Calculated properties

hexagonal Al3GeMnSiY3 [P-6, No. 174] (spins alternating (0001) planes) was studied in HSE06 (remark: doubtful: it includes the strain energy of another functional's geometry), where its energy referenced to the solution from a ferromagnetic initial guess equals -303.9 meV per Mn atom.